DFT results

According to DFT-r2SCAN, Si8O17 (Cmm2) has a ΔH_f of -2.86 eV/atom.
At the DFT-r2SCAN level, ScHf6Sn2N6 (P-3m1) shows a ΔH_f of -1.57 eV/atom.
At the DFT-r2SCAN level, KVTeO6 (P-31c) shows a ΔH_f of -1.83 eV/atom.
At the DFT-r2SCAN level, α-Bi2Ti4O11 shows a ΔH_f of -2.76 eV/atom.
At the DFT-r2SCAN level, Li2GeO3 (Cmc21) shows a ΔH_f of -2.13 eV/atom.
At the DFT-r2SCAN level, Mn2GaCrS4 (P21/m) shows a ΔH_f of -0.87 eV/atom.
According to optB86b-vdW, As2Te2S (R-3m) has a ΔH_f of -0.07 eV/atom.
At the DFT-r2SCAN level, NiCu31Ge4 (Pm) shows a ΔH_f of 0.02 eV/atom.